Simulation summary

Compound & Space group & System & Functional & Remark & Result \\
\hline
monoclinic HgMg2Se3 & Cc & mercury-site silver, 1 in every 6 substituted & MACE-MPA-0 (machine-learned potential) & - & energy of substitution 0.26 eV \\
trigonal C2N4Ta3W3 & P3m1 & nitrogen-site chlorine (site 3 of 4), 1 in every 16 substituted & DFT-r2SCAN & - & a-axis lattice constant 2.936 Å; lattice constant c 17.27 Å; average distance from the impurity site to the 6 nearest atoms 2.326 Å; per-atom volume change ΔV/V_0 1.773 % \\
tetragonal RuSn2 & I4/mcm & - & MS-B86bl & - & density of states N(E) averaged over approximately E_F ± 0.2 eV 0.656 states/eV per atom \\
orthorhombic Hf2NTi & Immm & (010) surface plane, 4.1 Å thick film & DFT-PBEsol & - & density of states N(E) averaged over approximately E_F ± 0.2 eV 0.601 states/eV per atom \\
α-SrSiO3 & C2/c & K substituting for Sr (site 2 of 2), 1 in 6 & DFT-r2SCAN & - & energy of substitution 5.72 eV \\
monoclinic Al3Ga2In2N7 & Cm & neutral antisite gallium on the aluminum sublattice (site 1 of 3), periodic cell with 28 atoms & DFT-HSE06 & - & theoretical largest E_g near the Fermi energy 2.434 eV; theoretical HOMO-LUMO gap 2.434 eV \\
RhTa4 & - & slab cut parallel to the (110) plane, thickness ≈ 10 Å, indexed as {310} in the underlying cubic cell, V substituted for the outermost Ta & DFT-HSE06 & - & density of states N(E) averaged over approximately E_F ± 0.2 eV 0.538 states/eV per atom; spin polarisation of the electronic states near the Fermi level -12.12 %; maximum site-projected spin moment 2.485 Bohr magnetons \\
triclinic Ba2Se3 & P-1 & (001) surface plane, 6.5 Å thick film & DFT (LDA) & - & electron affinity (EA) 2.57 eV \\
MnFeCoNi & I-4m2 & - & DFT-PBEsol & - & bulk modulus B 244 GPa \\
Ba6PdN & C2/m & neutral H interstitial, 32-atom cell & DFT-r2SCAN & - & density of states N(E) averaged over approximately E_F ± 0.4 eV 0.906 states/eV per atom \\
rhombohedral KO3Ta & R-3 & (11-20) surface plane, 5.4 Å thick film & DFT-PBEsol & - & electron affinity (EA) 1.75 eV \\
orthorhombic B2Fe3Ni & Fmm2 & - & DFT-PBEsol & - & density 7.840 g/cm^3; avg. NN distance r_NN 2.125 Å; a-axis lattice constant 4.178 Å; lattice parameter b 7.062 Å; lattice constant c 7.116 Å; avg. distance from Fe to its 15 NNs 2.466 Å \\
orthorhombic ordered LaGa0.5Al2.5 & Amm2 & (010) surface plane, 9.9 Å thick film & HSEsol+SOC & doubtful & density of states N(E) averaged over approximately E_F ± 0.2 eV 0.446 states/eV per atom \\
Sc4TiAs5 & - & (100) film, about 8 Å thick ({310} on the underlying cubic axes), with Hf for the outermost Sc & MS0 & - & density of states N(E) averaged over approximately E_F ± 0.2 eV 0.486 states/eV per atom \\
tetragonal AlRu2Sc3 & P4/mmm & - & SOGGA & - & density of states N(E) averaged over approximately E_F ± 0.2 eV 0.509 states/eV per atom \\
TiNbO4 & I41md & (110) surface, 9.4 Å film & DFT-HSE06 & - & theoretical minimum direct band gap 1.156 eV \\
L12 InPt3 & - & indium-site antimony, 1 in every 8 substituted & DFT-HSE06 & - & density of states N(E) averaged over approximately E_F ± 0.4 eV 0.518 states/eV per atom \\
tetragonal Ag2GaS4Sr & I-42m & (100) surface plane, 6.7 Å thick film & HISS & - & density of states N(E) averaged over approximately E_F ± 0.2 eV 0.374 states/eV per atom \\
Pd6NiIn5 & Immm & - & DFT-r2SCAN & - & density of states N(E) averaged over approximately E_F ± 0.4 eV 0.495 states/eV per atom \\
scheelite CaO4W & - & - & DFT-HSE06 & - & theoretical minimum direct band gap 5.594 eV \\
tetragonal Mg5O6Zn & P-4m2 & - & TASK & - & theoretical largest E_g near the Fermi energy 4.509 eV; theoretical HOMO-LUMO gap 4.509 eV \\
In3Cu2Co2Sb3 & P3m1 & (11-20) surface, 8.3 Å film & BEEF-vdW & - & work function Φ 4.56 eV \\
C15 Co2Ta & - & - & PBEsol+DMFT & - & maximum long-time d-shell magnetic moment in the paramagnetic phase 0.269 Bohr magnetons; max. d-shell μ_inst 1.499 Bohr magnetons \\
CoGa2 & I4/mmm & - & DFT-PBEsol & - & density of states N(E) averaged over approximately E_F ± 0.2 eV 0.552 states/eV per atom; arithmetic mean of the Voigt and Reuss shear moduli 62.14 GPa; VRH Young's modulus 161.0 GPa; C11 223.3 GPa; C12 60.05 GPa; C13 101.6 GPa \\